Computed values

At the rev-vdW-DF2//r2SCAN+rVV10 level, the reaction Hf* + 4 F* + Sn(acac)2(g) → Hf vacancy + HfF3(acac)(g) + SnF(acac)(g) at a top Hf atom (originally bonded to 6 F; already out on the surface, 6.3 Å from its lattice site) on fluorinated monoclinic HfO2(-111), with 18.3 F per nm² (in a rebuilt form of the surface, 1.31 nm² cell) (remark: r2SCAN+rVV10 missed its lab check on which materials etch; the surface has many rebuilt forms, and lower ones may exist; the surface is metastable, as it has a lower form) shows an energy of the overall reaction per atom removed of 1.58 eV.

According to r2SCAN ΔSCF on r2SCAN+rVV10 geometries, a C atom (in a molecule with no bond to the surface; bonded to 2 C and S) of intact adsorbed PhSH on hydroxylated α-Al2O3 (0001) facet with bridge-bonded OH at a surface concentration of 15.3/nm² (coverage 0.73 per nm²) (remark: its lab check passed, but had no case like this) has a BE(C 1s) relative to E_vac of the surface prior to adsorption (single-line experimental calibration) of 290.05 eV.

At the r2SCAN meta-GGA level, a Si dangling bond (backed by two C and one N) with added SH near the interface of nitrided SiO2 on 4H-SiC(11-20) (0.7 Å into the 4H-SiC from interface 1) (remark: one site in one model; the site was built around H, so may be tight; a lower structure may be missing; its depth differs with its charge; not checked against measurements) shows a free-radical SH binding energy (positive for binding), total charge 0 unchanged of 3.39 eV, a binding energy (positive if bound) relative to a free SH radical (Fermi level at the VBM of 4H-SiC) of 2.48 eV, a binding energy (positive if bound) relative to a free SH radical (Fermi level at mid-gap of 4H-SiC) of 3.39 eV and a binding energy (positive if bound) relative to a free SH radical (Fermi level at the CBM of 4H-SiC) of 3.15 eV.

According to DD-RSH-CAM, a Sc-for-Cd substitution (Sc_{Cd}) in Mg3CdTe4 in P-43m (an ordered alloy) (remark: spin-orbit coupling matters here, and is left out; less sure for a partly filled d or f shell; this method missed its lab check) has an E(1+/0) - E_VBM of 2.43 eV and an E_CBM - E(1+/0) of 0.93 eV.